Calculated properties

crystal  space group  theory  result
Ba5In2Al3Sn  P-6m2  r2SCAN  ρ × λ (worst axis) 60.5 ×10⁻¹⁶ Ω m²
IrCuZn  P3m1, No. 156  r2SCAN  free-carrier plasma frequency 6.46 eV; root-mean-square Fermi velocity 6.04 ×10⁵ m/s; ρ0 × λ 9.48 ×10⁻¹⁶ Ω m²; min. plasma freq. 5.71 eV; highest plasma frequency ωp in any direction 6.80 eV; product of resistivity and electron mean free path along the most favourable axis 8.60 ×10⁻¹⁶ Ω m²
WMo3Te4Se4  P3m1, No. 156  r²SCAN+rVV10  W 5d orbital occupancy per atom 4.9; tungsten 5d band centre (filled states only, valence band top at zero) -3.27 eV; Mo 4d orbital occupancy per atom 5.4; molybdenum 4d band centre (filled states only, valence band top at zero) -2.56 eV; Te 5s orbital occupancy per atom 1.8; tellurium 5s band centre (filled states only, valence band top at zero) -11.29 eV
CuMg2Nb2O8  C2/c, No. 15  r2SCAN  net magnetization 0.1 μB per atom